Simulation summary

rev-vdW-DF2 gives one indium atom incorporated on the silicon sublattice of Ti5Si3 at 2.6 Å below the Si/Ti-terminated (0001) face a height h of In above the top atoms of the bare surface of -2.53 Å, a deviation of the indium atom from the regular lattice position of 0.05 Å, a shortest In–Ti distance of 2.69 Å, a shortest In–Si distance of 2.99 Å, a net Bader charge of In of -1.23 e and a maximum displacement of the host atoms of 0.19 Å.